{"compound": "Nb-Co-Ir-Pb compound Nb₄CoIr₃Pb₄", "space_group": "P4̄3m, no. 215", "method": "HSE06", "theoretical density [g/cc]": 12.81, "average nearest-neighbor distance [Å]": 2.627, "cell parameter a [Å]": 6.196, "average distance between Ir and its 8 nearest neighbours [Å]": 2.702, "average distance between Co and its 8 nearest neighbours [Å]": 2.631}
{"compound": "Hf4GeSi", "space_group": "P4/mcc", "system": "Ti substituting for Hf, 1 in 16", "method": "HSE06", "substitutional energy [eV]": 0.33}
{"compound": "Mo₁₂PtGe₃ (molybdenum platinum germanide)", "space_group": "Pmmm, no. 47", "system": "Ga at the Ge position (site 2 of 2), sublattice concentration 1/6", "method": "r2SCAN", "cell parameter a [Å]": 4.943, "length of lattice vector b [Å]": 4.955, "c [Å]": 9.900, "doped-site bond distance d_avg, averaged over the 12 nearest neighbours [Å]": 2.761, "relative variation of the volume per atom [%]": 0.027}
{"compound": "Ag-In-Ga compound Ag₃InGa₃", "space_group": "P6₃/mmc, no. 194", "system": "(0001) slab, 4.7 Å slab", "method": "r2SCAN", "calculated band gap E_g [eV]": 0.00}
{"compound": "Nb-Co-Cu compound Nb₂Co₃Cu", "space_group": "Ama2, no. 40", "method": "PBEsol", "min. optical phonon freq. at Γ (imag. as negative) [cm-1]": 52.72}
{"compound": "SrGa2Te4", "space_group": "Cccm", "system": "neutral Sr vacancy, 28-atom cell, from the pure elements", "method": "r2SCAN", "formation energy [eV]": 6.01}
{"compound": "Ba₂LaTaO₆ (barium lanthanum tantalum oxide)", "space_group": "R3̄, no. 148", "system": "Zr at the La position, sublattice concentration 1/4", "method": "HSE06", "remark": "doubtful: it includes the strain energy of another functional's geometry", "substitutional energy [eV]": 1.15}
{"compound": "Ti-Pt-Pd compound Ti₂Pt₂Pd", "space_group": "P4/mbm, no. 127", "system": "(100) slab, 3.6 Å slab", "method": "r2SCAN+SOC", "WF [eV]": 4.58}
{"compound": "Ag₂V₃S₆Te", "space_group": "P6̄2m, no. 189", "system": "Cu at the Ag position, sublattice concentration 1/6", "method": "PBEsol", "substitutional energy [eV]": 0.37}
{"compound": "Ba-Pd-Cu compound Ba₃Pd₂Cu₂", "space_group": "C2/m, no. 12", "system": "(010) slab, 6.6 Å slab", "method": "PBEsol", "mean density of states in a window of roughly ±0.2 eV centred on E_F [states/eV per atom]": 0.641}
{"compound": "AuInSb (gold indium antimonide)", "space_group": "F4̄3m, no. 216", "system": "neutral missing Sb atom, supercell size: 48 atoms", "method": "r2SCAN+D3(BJ)-ATM+SOC", "mean density of states in a window of roughly ±0.4 eV centred on E_F [states/eV per atom]": 0.449}
{"compound": "LaZnSi (lanthanum zinc silicide)", "space_group": "P6̄m2, no. 187", "system": "(112̄0) slab, 10.4 Å slab", "method": "r2SCAN", "WF [eV]": 3.44}
{"compound": "In₃Ga₃P₂Sb₃As", "space_group": "P1, no. 1", "method": "PBEsol", "ΔE_f [eV atom⁻¹]": -0.13}
{"compound": "Y₃Ag₂Si₄ (yttrium silver silicide)", "space_group": "C2/m, no. 12", "system": "Sb at the Si position (next to 2 Ag and 1 Si), sublattice concentration 1/12", "method": "PBEsol", "mean density of states in a window of roughly ±0.4 eV centred on E_F [states/eV per atom]": 0.368}
{"compound": "TaS2", "space_group": "R-3m", "system": "Sn substituting for Ta, 1 in 8", "method": "TM", "remark": "doubtful: it includes the strain energy of another functional's geometry", "substitutional energy [eV]": 3.05}
{"compound": "CsVSe₂ (cesium vanadium selenide)", "space_group": "C2/c, no. 15", "method": "r2SCAN", "magnetic moment per atom [Bohr magnetons per atom]": 0.50}
{"compound": "YScInN₃ (yttrium scandium indium nitride)", "space_group": "P2/m, no. 10", "system": "P at the N position (next to 3 In, 1 Sc and 2 Y), sublattice concentration 1/12", "method": "r2SCAN", "substitutional energy [eV]": 2.13}
{"compound": "Hg₃Zn₂Te₅ (mercury zinc telluride)", "space_group": "Cm, no. 8", "system": "Cl at the Te position (site 4 of 5), sublattice concentration 1/15", "method": "PBEsol", "calculated electronic gap between occupied and empty levels [eV]": 0.000}
{"compound": "Sc-Ta-Ru compound ScTa₂Ru", "space_group": "Immm, no. 71", "system": "(010) slab, 4.5 Å slab", "method": "PBEsol", "calculated band gap E_g [eV]": 0.00}
{"compound": "Sc4GaN3", "space_group": "P63/mmc", "system": "W substituting for Sc (3-fold site), 12.5% W", "method": "PBEsol", "mean density of states in a window of roughly ±0.4 eV centred on E_F [states/eV per atom]": 0.304}
{"compound": "NbW2Se6", "space_group": "Cm", "method": "rVV10", "volume per atom [A^3/atom]": 21.7}
{"compound": "Hf-Ti-Ni compound Hf₂TiNi", "space_group": "P4/mmm, no. 123", "system": "(110) slab, 6.6 Å slab", "method": "r2SCAN", "average nearest-neighbor distance [Å]": 2.695, "slab thickness between the outermost nuclei [Å]": 4.390, "separation of the closest pair of atoms [Å]": 2.597}
{"compound": "Co₃Cu₃S₈ (cobalt copper sulfide)", "space_group": "R3̄m, no. 166", "system": "neutral missing Co atom, 28-atom supercell, elemental reference states", "method": "LDA", "remark": "doubtful: it includes the strain energy of another functional's geometry", "formation energy [eV]": 3.09}
{"compound": "CuTeSeCl", "space_group": "P2₁/c, no. 14", "system": "two-dimensional (2D) nanosheet, 3-layer-thick film", "method": "r2SCAN+D3(BJ)", "CBM effective mass [m_0]": 1.48}
{"compound": "Cs₂LiCrBr₆ (cesium lithium chromium bromide)", "space_group": "P3̄m1, no. 164", "method": "r2SCAN", "volume per atom [A^3/atom]": 31.9}
{"compound": "Ba₂Sn₃O₈ (barium tin oxide)", "space_group": "C2/m, no. 12", "system": "(110) slab, 11.4 Å slab", "method": "LDA", "remark": "doubtful: it includes the strain energy of another functional's geometry", "surface energy σ [J/m^2]": 0.96}
{"compound": "CuSn₂SeS₃", "space_group": "R3̄m, no. 166", "system": "neutral missing Cu atom, 28-atom supercell, elemental reference states", "method": "PBEsol", "formation energy [eV]": 0.12}
{"compound": "zinc metasilicate ilmenite", "system": "Sb at the Zn position, sublattice concentration 1/8", "method": "r2SCAN", "substitutional energy [eV]": 5.75}
{"compound": "Ag3CuIn3", "space_group": "P63/mmc", "method": "r2SCAN+D3(BJ)-ATM", "remark": "doubtful", "mean density of states in a window of roughly ±0.4 eV centred on E_F [states/eV per atom]": 0.308}
{"compound": "Ta-In compound Ta₄In", "space_group": "I4/m, no. 87", "system": "(001) slab, 5.2 Å slab", "method": "WC", "remark": "doubtful: it includes the strain energy of another functional's geometry", "surface energy σ [J/m^2]": 2.52}
{"compound": "BaMgCdPAs", "space_group": "Cmc2₁, no. 36", "method": "HSE06", "calculated band gap E_g [eV]": 0.80}
{"compound": "Cs₂AgCl₇ (cesium silver chloride)", "space_group": "I4/mmm, no. 139", "system": "(010) slab, 11.3 Å slab", "method": "PBEsol", "surface energy σ [J/m^2]": 0.10}